DFT results

[r2SCAN+rVV10] ZrCl4 adsorbed on an amorphous SiO2 surface carrying 4.1 F per nm², undissociated, 0.69 molecules/nm² (remark: one small patch, and a learned potential made the glass; the surface is metastable, as it has a lower form): energy cost of deforming the surface to its adsorbed geometry = 0.04 eV, molecular deformation energy on adsorption = 0.11 eV, interaction energy (E_int) of the distorted fragments, adsorbate and surface = -0.79 eV, non-local van der Waals contribution to the adsorption energy = -0.43 eV, ΔZPVE upon adsorption = 0.02 eV, ω_max of the adsorbate (harmonic) = 424 1/cm